Computed values

rhombohedral La2SBr2 (R-3m) (element: S, hole: whole) was studied in HSE06, with a whole hole, where its position of the first maximum in the first derivative of the HSE06 S K-edge XAS spectrum equals 2469.4 eV, its S K-edge first-peak energy (HSE06) equals 2470.1 eV, its first-peak cross-section of the S K-edge XANES (HSE06) equals 0.115 Mb and its energy of the strongest S K-edge peak (HSE06) equals 2472.8 eV.